We ran r²SCAN+U shifted to the HSE06 gap on VPO4Cl [C2/c] and found that its n(0) is 2.06, its high-frequency dielectric constant ε_∞ is 4.24, its 589 nm refractive index is 2.18, its static electronic birefringence is 0.244, its birefringence at 589 nm is 0.294 and its photon energy at which the direct absorption coefficient reaches 1 μm⁻¹ is 2.74 eV.